First-principles data

crystal, symmetry, case, theory, remark, result, lab value
Cu₂Ni₇O₁₂, C2/m, -, HSE06, -, average altermagnetic splitting ⟨ΔE⟩ from HSE06 0.055 eV, -
Sn₂IrO₆, R-3m, -, r2SCAN+rVV10, -, highest magnetic moment on any atom 0.23 μB; magnetization 0.06 T; modulus of the electron spin polarization P(EF) 25 %; E(lowest non-FM order) − E(FM) 6 meV per magnetic atom, -
Sr₃VO₅, I4/mcm, -, HSE06, -, theoretical minimum direct band gap 1.45 eV; ρ_calc 5.16 g/cm3, -
YVCo₃, R-3m, -, r2SCAN, the magnetic order is undecided, highest magnetic moment on any atom 1.86 μB; magnetization 0.33 T; modulus of the electron spin polarization P(EF) 23 %; E(lowest non-FM order) − E(FM) -5 meV per magnetic atom, -
Hf₆Nb₂Mn₁₁, R-3m, -, "r2SCAN+DMFT at 600 K with a fixed double counting, paramagnetic", -, paramagnetic DMFT band gap 0.0 eV; largest instantaneous local magnetic moment along one axis from DMFT 2.35 μB; largest long-lived local moment along one axis in paramagnetic DMFT 1.10 μB, -
Ni₃GaAs₃, P2₁/m, -, r2SCAN+rVV10, -, ρ_calc 7.62 g/cm3; cohesive energy Ec 4.12 eV atom⁻¹; N(EF) 0.376 per eV per atom, -
La4CoFeTi2Ge2N6, P-4m2, -, r2SCAN, -, ρ_calc 6.49 g/cm3; decomposition energy (negative if stable) -59 meV/atom; cohesive energy Ec 5.79 eV atom⁻¹; N(EF) 0.19 per eV per atom, -
CoNi₅, P-62m, -, r2SCAN, -, net magnetic moment μ 0.92 μ_B/atom, -
InAsSe₃, Pnma, -, r2SCAN+rVV10, -, ΔHf -0.35 eV atom⁻¹, -
Ca₄MgNiSi₂, I4/mcm, -, r2SCAN, -, net magnetic moment μ 0.00 μ_B/atom, -
ScHf₃N₅, P-1, -, r2SCAN, -, atomic volume 12.8 Å^3/atom, -
VCuSi₂, P2₁/m, -, r2SCAN, -, ρ_calc 5.08 g/cm3; decomposition energy (negative if stable) 317 meV/atom; cohesive energy Ec 4.51 eV atom⁻¹; N(EF) 0.32 per eV per atom, -
tetragonal copper manganese arsenide, -, -, r2SCAN, -, shear modulus 36 GPa; elastic modulus 94 GPa, -
MnFe₄B₂P, I4/mcm, -, r2SCAN with spin-orbit coupling in second variation, -, μ_orb of the most magnetic atom (r2SCAN) 0.011 μB, -
TiVBe₄, F-43m, -, r2SCAN, -, ρ_calc 3.57 g/cm3; decomposition energy (negative if stable) -13 meV/atom; cohesive energy Ec 4.36 eV atom⁻¹; N(EF) 0.34 per eV per atom, -
V3Pd5Cu, Imm2, "double counting: fixed, bands: pbesol, kelvin: 600", PBEsol+DMFT at 600 K with a fixed double counting, -, "magnetic-ion character at the poorer band edge in DMFT, set to 0 if gapless or if a wide band determines the gap 0.00 %", -
Tb₂FeCoSi₂, Pmn2₁, -, r2SCAN, -, atomic volume 17.4 Å^3/atom, -
ScVN₂, I4₁/amd, -, r2SCAN, -, ΔHf -1.68 eV atom⁻¹, -
Fe₂HfSe₄, P2/m, -, r2SCAN+rVV10, -, ρ_calc 6.95 g/cm3; decomposition energy (negative if stable) 96 meV/atom; cohesive energy Ec 4.69 eV atom⁻¹, -
Li₃SrGaSe₄, Pca2₁, -, r2SCAN, -, atomic volume 24.5 Å^3/atom, -
HfMoCo₄Al₂, P4/mmm, "double counting: fixed, bands: pbesol, kelvin: 600", "PBEsol+DMFT at 600 K with a fixed double counting, paramagnetic", -, paramagnetic DMFT band gap 0.0 eV; mass renormalisation factor within DMFT 2.02; DMFT Sommerfeld coefficient per mole of formula units 60.0 mJ/(mol K²); largest long-lived local moment along one axis in paramagnetic DMFT 0.55 μB; largest instantaneous local magnetic moment along one axis from DMFT 1.74 μB, -
zinc-blende manganese telluride, -, -, HSE06, -, theoretical band gap Eg 2.83 eV, "MnTe (zincblende, F-43m): band gap 3.2 eV (film)"
Cu2GeMoO6, P21/m, -, r2SCAN, -, ρ_calc 4.57 g/cm3; cohesive energy Ec 4.88 eV atom⁻¹, -
CoMo₃Te₄, P-1, -, r2SCAN+rVV10, -, ρ_calc 7.57 g/cm3; decomposition energy (negative if stable) 73 meV/atom; cohesive energy Ec 4.31 eV atom⁻¹, -